Compound	Symmetry	Theory	Result
Sm2Ru3Ga5	Ibam	r²SCAN	formation energy per atom -0.58 eV/atom
Ti₄ZnN₂	No. 63	r²SCAN	compression modulus 193 GPa